Simulation summary

DFT (PBEsol) gives ZrTiPd6 (space group P63/mmc) a computed Eg of 0.00 eV.

hybrid DFT (HSE06) gives vacancy-ordered double perovskite Rb2HfCl6 a computed Eg of 5.56 eV.

r2SCANh gives Cs4MgP2 (space group #166) a computed Eg of 1.24 eV.

r2SCAN+rVV10 gives the (11-20) surface of Be6NiZn (space group #166) (7.3 Å film) a computed Eg of 0.00 eV.